Simulation summary

We ran PBEsol+D3(BJ) on ZnBeSiGeAs4 (space group No. 1) (remark: doubtful: it includes the strain energy of another functional's geometry) and found that its energy difference ΔE with respect to the I-4 ordered configuration is -2.463 meV per atom.

When MgBeSnPbAs4 (space group P1) is calculated with GGA-PBEsol, the energy difference ΔE with respect to the I-4 ordered configuration is -5.933 meV per atom.

We ran Stillinger-Weber (force field) on ordered ZnSe0.25S0.25Te0.5 (space group No. 39) and found that its energy difference ΔE with respect to the I-4 ordered configuration is 1.328 meV per atom.

We ran r²SCAN on Li2BeSiTe4 (space group Fmm2) and found that its energy difference ΔE with respect to the I-4 ordered configuration is 52.08 meV per atom.